Computed values

Compound & System & Functional & Remark & Adsorption energy E$_{ads}$ (negative = exothermic) [eV] \\
\hline
EtSH adsorbed on Si(100)-(2×1), with one Cl on each dimer atom & coverage 0.85 per nm², intact & CCSD(T)-corrected RPA+rSE//r2SCAN+rVV10 & not checked against measurements & -0.27 \\